{"formula": "tetragonal La5Cu4P4O4Cl2", "sg": "#139", "case": "after r2SCAN structural relaxation", "xc": "r2SCAN + Boltzmann transport with a constant mean free path", "remark": "this method missed its lab check; a component's sign depends on the scattering that is assumed; may not be converged; so anisotropic that a polycrystal's value can lie far from the mean; numerically unsure, as it hardly conducts in one direction", "295 K ordinary Hall coeff. (low field, B along a, − for electrons, + for holes) [×10⁻¹⁰ m³/C]": 73.0, "low-field ordinary RH (295 K, H ∥ c) [×10⁻¹⁰ m³/C]": 8.48, "direction-averaged ordinary low-field Hall coefficient RH at 295 K (negative for electrons) [×10⁻¹⁰ m³/C]": 51.5}
{"formula": "HCl(g) + e⁻ → Cl(g) + H⁻(g)", "xc": "r2SCAN-D4//ωB97X-D3(BJ)", "remark": "not checked against measurements", "thermodynamic threshold energy at 0 K [eV]": 3.67}
{"formula": "clean amorphous InGaZnO4 with adsorbed SiHCl3", "case": "non-dissociative adsorption, θ = 0.86 nm⁻²", "xc": "r2SCAN+rVV10", "remark": "partly dissociated, with a bond stretched by over 18%; one small patch, and a learned potential made the glass; at best metastable, as a reacted form is lower in r2SCAN+rVV10", "shortest bond from adsorbate Cl to surface Ga [Å]": 2.64, "shortest bond from adsorbate Si to surface O [Å]": 1.65, "shortest bond from adsorbate H to surface Zn [Å]": 1.62, "largest Δr(Si–H) upon adsorption [Å]": 0.294, "largest Δr(Si–Cl) upon adsorption [Å]": 0.177}
{"formula": "isolated neutral Ti–Cr diatomic system", "case": "spin-polarized (unrestricted), lowest state found", "xc": "scalar-relativistic r2SCAN", "expectation value of the total spin-squared operator S² at r = 0.5 Å": 2.01, "expectation value of the total spin-squared operator S² at r = 0.6 Å": 0.00, "expectation value of the total spin-squared operator S² at r = 0.7 Å": 2.00, "expectation value of the total spin-squared operator S² at r = 0.8 Å": 0.00, "expectation value of the total spin-squared operator S² at r = 0.9 Å": 0.00, "expectation value of the total spin-squared operator S² at r = 1 Å": 0.00}
{"formula": "gaseous SiMeF2", "case": "name: difluoro(methyl)silicon", "xc": "binary-encounter-Bethe (BEB) theory on Hartree-Fock orbitals with an ωB97M-V threshold", "remark": "not checked against measurements", "σ_max (total electron-impact ionization) [Å²]": 7.13, "electron impact energy at maximum σ_ion [eV]": 90}
{"formula": "silicon (space group Fd-3m) substitutionally doped with tellurium to 7.7×10²⁰ atoms/cm³ (1.56 atomic percent)", "case": "periodic dopants in the neutral charge state, lattice vectors of the r2SCAN-relaxed undoped host, spin-orbit effects omitted", "xc": "TASK on r2SCAN geometries", "remark": "the same calculation in HSE06 missed its lab check", "computed ΔEg (undoped host, same electron density, jellium background) [eV]": -0.034, "m*_opt (undoped host + jellium, same electron concentration) [m_0]": 0.358, "bare free-carrier plasmon energy of the impurity-free host with the same number of added electrons in jellium [eV]": 2.44}
{"formula": "substrate-free HfO2 film 8 cation layers thick, cut parallel to the (-101) plane of the monoclinic P21/c crystal", "case": "surface loading of 5 H2O for every 35 Å² of each face", "xc": "PBEsol on r2SCAN+rVV10 geometries", "remark": "the same calculation in r2SCAN+rVV10 missed its lab check", "surface formation energy (mean of both faces, relative to the crystal and free H2O at 0 K) [J/m^2]": -0.98, "average adsorption energy E_ads per H2O molecule, referenced to the clean slab (negative if favourable) [eV]": -1.071}
{"formula": "zinc-blende gallium monoarsenide", "sg": "#216", "case": "V(As) center, M_tot = 1 μ_B at q = 0, M_tot = 0 μ_B at q = -1", "xc": "r2SCAN", "remark": "one charge is never the lowest (negative U); one vibration describes it poorly; from an extrapolated curve; such barriers missed their lab check, and real ones can be far lower", "Eb (Marcus), electron capture, q = 0 [eV]": 0.00, "classical hole-capture energy barrier from the crossing of the configuration-coordinate curves, initial charge -1 [eV]": 0.03, "Eb (Marcus), hole capture, q = -1 [eV]": 0.00}
{"formula": "reaction cyclo[CCHCHCHCHCH]* → CHCHCHCHCHC* on Ru/Si-terminated CsCl-type RuSi(110)", "xc": "RPBE//rev-vdW-DF2", "remark": "not checked against measurements", "reaction energy for separately adsorbed reactants and products [eV]": 1.26}
{"formula": "gas-phase oxidative addition RhCp + HCl → RhHCpCl", "xc": "ωB97M-V on a saddle from the learned potential OrbMol-v2", "remark": "not checked against measurements; DFT didn't confirm this saddle", "transition-state electronic energy relative to the separated reactants (triplet path, step 2 of 2) [kJ/mol]": -53.5}
{"formula": "bulk Ir", "sg": "Fm-3m", "case": "etch reaction Ir(s) + 2 HCOOH(g) → Ir(HCOO)2(g) + H2(g)", "xc": "rev-vdW-DF2//r2SCAN+rVV10", "remark": "only r2SCAN+rVV10 has a lab check's verdict", "ΔE_overall per atom removed [eV]": 4.08}
{"formula": "clean Cu(111) surface", "case": "Si atom (bonded to 2 H, and to 3 Cu of the surface) of intact adsorbed Si3H8, 1.14 nm⁻² coverage", "xc": "r2SCAN ΔSCF on r2SCAN+rVV10 geometries", "remark": "not checked against measurements; partly dissociated, with a bond stretched by over 18%", "core-level Si 2p3/2 binding-energy shift (relative to Si bonded to 2 H and 2 Si in gaseous Si3H8, after adding the adsorbate-free surface's work function) [eV]": -1.64, "initial-state part of the Si 2p3/2 shift (relative to Si bonded to 2 H and 2 Si in gaseous Si3H8, after adding the adsorbate-free surface's work function) [eV]": 1.41, "final-state (screening) part of the Si 2p3/2 shift (relative to Si bonded to 2 H and 2 Si in gaseous Si3H8, after adding the adsorbate-free surface's work function) [eV]": -3.05}
{"formula": "gas-phase reaction SiF3(Me-amd) → SiF3 + Me-amd", "case": "Me-amd: N,N'-dimethylacetamidinato", "xc": "r2SCAN-D4//PBE0-D3(BJ)", "remark": "not checked against measurements", "reaction enthalpy for bond cleavage at 298 K [kJ mol⁻¹]": 427.4}
{"formula": "[In(C5H7NO4)(H2O)3]⁺ in aqueous solution", "case": "distorted octahedral, singlet, ligand bound by 1 amine N and 2 carboxyl O; ligand, in any protonation state: L-glutamate", "xc": "ωB97M-V/SMD//B3LYP-D4 with no outer waters", "q_IAO(In) [e]": 1.62, "intrinsic atomic orbital charge on the L-glutamate ligand [e]": -1.18, "mean q_IAO per H₂O ligand [e]": 0.19, "most positive H atomic charge (IAO) [e]": 0.445}
{"formula": "aqueous [SnF2(OH)2(H2O)2] complex", "case": "singlet octahedral complex", "xc": "B3LYP-D4/C-PCM with no outer waters", "O–H bond length for the most positively charged H [Å]": 0.974, "vibrational ZPE [kJ mol⁻¹]": 206.9, "Sn coordination number": 6}
{"formula": "single Ni atom adsorbed at an A-type, square-microfaceted step of Co(0001)", "xc": "RPBE", "energy change on moving from the terrace to the foot of the step [eV]": -0.742}
{"formula": "O-precovered Ru(0001) (0.25 ML, hcp sites, 2×2)", "case": "surface Ru atom (bonded to O, H and 9 Ru; 1.2 Å below the adsorbate-free surface's top heavy atom; one of 3 alike) beside intact adsorbed SiH(NMe2)3, 0.99 nm⁻² coverage", "xc": "RPBE ΔSCF on r2SCAN+rVV10 geometries", "remark": "its lab check passed, but had no case like this; at best metastable, as a reacted form is lower", "binding energy Eb of the ruthenium 3d5/2 level with respect to the Fermi energy after calibration to one experimental line [eV]": 279.94, "Ru 3d5/2 core-level shift with respect to the substrate line [eV]": -0.06}
{"formula": "amorphous oxide with a metal composition of In:Ga:Zn = 1:3:2", "case": "In atom (bonded to 5 O at 2.09 to 2.19 Å), pristine structure from quench run 3", "xc": "r2SCAN", "remark": "such values missed their lab check, which had only other elements; a learned potential made the glass", "indium-115 quadrupolar coupling C_Q [MHz]": 136, "electric field gradient asymmetry parameter": 0.85}
{"formula": "amorphous SiO2 with 4.1 OH/nm²", "case": "reaction [C4H6O2]H* + RuO4 → [C4H6O2]ORuO2(OH)* at a full inhibitor layer of butanoic acid (bound by nPrCOOH + OH* → C4H7O2* + H2O; 3.4 per nm²), surface cell area 1.45 nm², p = 10 Pa", "xc": "transition-state theory on HSE06-D3(BJ)//r2SCAN+rVV10", "remark": "not checked against measurements; its electronic state is in doubt; one patch of a glass that a learned potential made; the slab has a lower form; with estimated vibrations", "log10 of the site-normalized net reaction rate in s⁻¹ at 150 °C, with competing channels neglected": -4.8, "log10 of the site-normalized net reaction rate in s⁻¹ at 250 °C, with competing channels neglected": -3.7, "log10 of the site-normalized net reaction rate in s⁻¹ at 350 °C, with competing channels neglected": -2.9}
{"formula": "bcc Mo Σ5 (310)[001] symmetrical tilt grain boundary with Zr impurity", "case": "replacing the least crowded molybdenum atom, one solute atom for every 0.78 nm²", "xc": "r2SCAN", "remark": "this method missed its lab check", "segregation energy from substitutional solution in bulk molybdenum (negative when the solute is bound) [eV]": -0.47}
{"formula": "metathesis reaction MoOF4 + SiH2Cl2 → MoH(O)F3 + SiHCl2F in the gas phase", "xc": "ωB97M-V//ωB97X-D3(BJ)", "remark": "not checked against measurements", "ΔH_rxn at 298 K [kJ mol⁻¹]": -37.3, "reaction Gibbs energy ΔrG at 100 °C and 1 bar [kJ mol⁻¹]": -44.8, "reaction Gibbs energy ΔrG at 200 °C and 1 bar [kJ mol⁻¹]": -46.9, "reaction Gibbs energy ΔrG at 300 °C and 1 bar [kJ mol⁻¹]": -49.1, "reaction Gibbs energy ΔrG at 400 °C and 1 bar [kJ mol⁻¹]": -51.2}
{"formula": "Ta3S2", "sg": "Aem2", "case": "r2SCAN structure, axes c < a < b", "xc": "r2SCAN + spin-orbit coupling + Boltzmann transport with a constant mean free path", "remark": "the same calculation in r2SCAN missed its lab check; its Fermi surface is small, so slight doping could change this greatly; so anisotropic that a polycrystal's value can lie far from the mean", "295 K ordinary Hall coeff. (low field, B along a, − for electrons, + for holes) [×10⁻¹⁰ m³/C]": 199, "normal Hall coefficient at 295 K (low field along b, negative for n-type conduction) [×10⁻¹⁰ m³/C]": 62.1, "low-field ordinary RH (295 K, H ∥ c) [×10⁻¹⁰ m³/C]": -153, "direction-averaged ordinary low-field Hall coefficient RH at 295 K (negative for electrons) [×10⁻¹⁰ m³/C]": 35.8}
{"formula": "gas-phase dissociation Sn(allyl)Cl3 → SnCl3 + allyl", "xc": "ωB97M-V//ωB97X-D3(BJ)", "remark": "not checked against measurements", "dissociation energy at 0 K [eV]": 2.23}
{"formula": "gaseous MoCp(CO)⁺", "case": "cation of: carbonyl(cyclopentadienyl)molybdenum", "xc": "ωB97M-V//ωB97X-D3(BJ)", "multiplicity of the electronic ground state": 3}